{"formula": "CrMnAs2", "case": "film with its surfaces parallel to the (010) planes, about 12 Å thick, orientation given in the ordered crystal's axes, with iron in place of the outermost chromium", "xc": "r2SCAN", "density of electronic states g(E) within roughly 0.2 eV on either side of the Fermi level [states/eV per atom]": 0.567, "spin polarisation near the Fermi level [%]": -9.31, "largest atomic spin magnetic moment [μ_B]": 2.659}
{"formula": "TaNb", "sg": "Cmmm", "case": "(010) surface, 4.6 Å film", "xc": "PBEsol", "density of electronic states g(E) within roughly 0.2 eV on either side of the Fermi level [states/eV per atom]": 1.362}
{"formula": "hcp Ir", "sg": "P63/mmc", "case": "(0001) surface, 15.6 Å film", "xc": "r2SCAN", "density of electronic states g(E) within roughly 0.2 eV on either side of the Fermi level [states/eV per atom]": 1.262}
{"formula": "trigonal Ti2HfCN2", "sg": "P-3m1, trigonal", "xc": "PBEsol", "density of electronic states g(E) within roughly 0.2 eV on either side of the Fermi level [states/eV per atom]": 0.329, "Voigt–Reuss–Hill shear modulus [GPa]": 188.7, "polycrystalline Young's modulus (Hill) [GPa]": 458.1, "stiffness matrix element C11 [GPa]": 504.9, "stiffness matrix element C12 [GPa]": 124.7, "stiffness matrix element C13 [GPa]": 164.1}
{"formula": "cubic CrAu3", "sg": "Pm-3m, cubic", "xc": "LDA", "density of electronic states g(E) within roughly 0.2 eV on either side of the Fermi level [states/eV per atom]": 0.549, "mean carrier speed at the Fermi energy [10⁵ m/s]": 4.391, "spin polarisation near the Fermi level [%]": 7.07, "largest atomic spin magnetic moment [μ_B]": 3.651}
{"formula": "tetragonal Ti2Ag (110)", "sg": "I4/mmm, tetragonal", "case": "4.0 Å thick layer", "xc": "LDA", "density of electronic states g(E) within roughly 0.2 eV on either side of the Fermi level [states/eV per atom]": 1.477}
{"formula": "ThGe2", "sg": "Cmcm", "case": "(001) surface, 7.9 Å film", "xc": "PBEsol", "density of electronic states g(E) within roughly 0.2 eV on either side of the Fermi level [states/eV per atom]": 0.393}
{"formula": "2H-tantalum disulphide", "sg": "P63/mmc, hexagonal", "case": "2D sheet, 2 ML", "xc": "LDA", "density of electronic states g(E) within roughly 0.2 eV on either side of the Fermi level [states/eV per atom]": 0.736}
{"formula": "hexagonal Li5Mg", "sg": "P-62m, hexagonal", "xc": "PBEsol", "density of electronic states g(E) within roughly 0.2 eV on either side of the Fermi level [states/eV per atom]": 0.468}
{"formula": "B20 PtAl (001)", "sg": "P213, cubic", "case": "4.9 Å thick layer", "xc": "PBEsol", "density of electronic states g(E) within roughly 0.2 eV on either side of the Fermi level [states/eV per atom]": 0.531}
{"formula": "monoclinic TaMoSe4", "sg": "Cm, monoclinic", "xc": "r²SCAN+rVV10", "density of electronic states g(E) within roughly 0.2 eV on either side of the Fermi level [states/eV per atom]": 0.494}
{"formula": "tetragonal Cu3Se2 (100)", "sg": "P-421m, tetragonal", "case": "6.4 Å thick layer", "xc": "PBE", "density of electronic states g(E) within roughly 0.2 eV on either side of the Fermi level [states/eV per atom]": 0.797}
{"formula": "PtAu", "sg": "P-6m2", "case": "(11-20) surface, 5.6 Å film", "xc": "WC", "remark": "doubtful", "density of electronic states g(E) within roughly 0.2 eV on either side of the Fermi level [states/eV per atom]": 0.892}
{"formula": "hcp Ni", "sg": "P63/mmc", "case": "(0001) surface, 6.0 Å film", "xc": "PBEsol", "density of electronic states g(E) within roughly 0.2 eV on either side of the Fermi level [states/eV per atom]": 2.043, "spin polarisation near the Fermi level [%]": -83.69, "largest atomic spin magnetic moment [μ_B]": 0.697}
{"formula": "orthorhombic SnBi", "sg": "Cmce, orthorhombic", "xc": "r2SCAN", "density of electronic states g(E) within roughly 0.2 eV on either side of the Fermi level [states/eV per atom]": 0.499}
{"formula": "CaAl2Si2", "sg": "P-3m1", "xc": "PBEsol", "density of electronic states g(E) within roughly 0.2 eV on either side of the Fermi level [states/eV per atom]": 0.146}